Calculated properties

When CuCoS2 [P2_1/m, monoclinic] is calculated with SevenNet-0 (machine-learned potential), the Debye characteristic temperature from elastic data is 278.1 K.

We ran r2SCAN on the (010) surface of CoNiGe2 [Pmn21] (10.6 Å film) and found that its work function is 4.8 eV.

We ran LDA on a (10-10)-oriented LaAg2Zn surface [R-3m, rhombohedral] (film 7.9 angstroms in thickness) and found that its calculated band gap Eg is 0.0 eV.

When a (101)-oriented Ru2CoAl3 surface [P4/mmm, tetragonal] (film 11.1 angstroms in thickness) is calculated with r2SCAN (remark: doubtful: it includes the strain energy of another functional's geometry), the E_surf is 2.7 J m⁻².

We ran r2SCAN+SOC on Ta4W5 [I4/mmm, tetragonal] and found that its density of states within about 0.2 eV of the Fermi energy is 0.585 states/eV per atom.

When KLaHfZrO6 [Cm, monoclinic] is calculated with r2SCAN (remark: doubtful: the cell and its end members may not have kept one structure), the ΔE_mix vs. C2/m KLaZr2O6 and C2/m KLaHf2O6 is 0.295 meV per atom.

When Sr3Ag11 [C2/m] is calculated with PBEsol, the lattice parameter a is 14.40 Å, the unit cell dimension b is 9.768 Å and the cell parameter along the c axis is 4.595 Å.

When a (010)-oriented film of Sr4RhAg (ca. 14 Å thick, in the ordered crystal's own setting, outermost Sr sites occupied by La) is calculated with vdW-DF-C09, the calculated band gap Eg is 0.0 eV.

We ran SCAN+rVV10 on LaPdHg [P-62m] and found that its density of states within about 0.2 eV of the Fermi energy is 0.677 states/eV per atom.

When a (010)-oriented Sr6Zn5Al surface [Cmmm, orthorhombic] (film 16.2 angstroms in thickness) is calculated with OFR2, the density of states within about 0.2 eV of the Fermi energy is 0.840 states/eV per atom.

When Bi2PoSe2 [R3m] is calculated with optB86b-vdW, the calculated minimum direct band gap is 0.402 eV.

We ran PBEsol on RbMoTeO6 [P312, trigonal] and found that its density of states within about 0.2 eV of the Fermi energy is 0.194 states/eV per atom.

We ran HISS on KTiPSe5 [P-1] and found that its calculated widest band gap in the vicinity of the Fermi level is 2.134 eV and its calculated energy gap between occupied and unoccupied states is 2.134 eV.

When Cl substituting for O (site 2 of 6) in Ca4LaB3O10 [Cm] (1 in 20) is calculated with PBEsol+D3(BJ), the net magnetic moment of the simulation cell (spin only) is 1 Bohr magnetons and the max. atomic spin moment ms is 0.513 Bohr magnetons.

When gallium incorporated on the tin sublattice (GaSn) in Ag6InSn [P-6m2, hexagonal] (1 out of 6) is calculated with r2SCAN, the substitution energy E_sub is 0.0 eV.

We ran AM05 on a neutral Zn vacancy in Mg2YPd4Zn [R-3m] (32-atom cell) and found that its density of states within about 0.4 eV of the Fermi energy is 0.426 states/eV per atom.

We ran r2SCAN+SOC on a neutral Ta vacancy in HfZr2TaN4 [P3m1] (32-atom cell, from the pure elements) (remark: doubtful: it includes the strain energy of another functional's geometry) and found that its energy of formation is 2.6 eV.

We ran PET-OMat-S (machine-learned potential) on Sc2TaB2 [C2/c, monoclinic] and found that its volume is 16 Å^3/atom.

We ran PBEsol on a (001)-oriented TlCdBr3 surface [Pnma, orthorhombic] (film 15.2 angstroms in thickness) and found that its ionisation energy is 6.1 eV.

When a neutral titanium antisite on the silver site (TiAg) (site 2 of 2) in K2Ag2TiSe4 [C222, orthorhombic] (36-atom supercell, elemental reference states) is calculated with HSE06 (remark: doubtful: it includes the strain energy of another functional's geometry), the energy of formation is -1.2 eV.

When a (100)-oriented K2CaSn2S4 surface [C2/m, monoclinic] (film 13.0 angstroms in thickness) is calculated with HISS, the calculated minimum direct band gap is 1.976 eV.

We ran HSE06 on a nanosheet of NiS6F2 [C2/m, monoclinic] (2-layer-thick film) (remark: not the ground state) and found that its ionisation energy is 6.4 eV.

We ran PBEsol on a neutral Mn-on-Sc antisite in Sc3Zr3MnAs2 [P31m] (27-atom cell) and found that its mean outward NN displacement Δr around the defect is -0.032 Å and its maximum atomic displacement in the host lattice is 0.197 Å.

We ran LDA on a (11-20)-oriented IrCo surface [P-6m2, hexagonal] (film 5.3 angstroms in thickness) and found that its magnetic moment per atom is 1.0 μB/atom.